First-principles data

## cubic SrTiO3 (Pm-3m, No. 221)
r²SCAN results
energy separation to the next conduction band at the CBM: 0.00 eV
minimum energy spacing between the highest and second-highest valence bands near the band edge: 0.00 eV
lowest hole effective mass in any crystal direction: 1.84 m₀
highest hole effective mass in any crystal direction: 1.84 m₀
energy separation between the VBM and the opposite-spin valence band edge: 0.00 eV
vertical energy spacing from the valence band edge to the next band below: 0.00 eV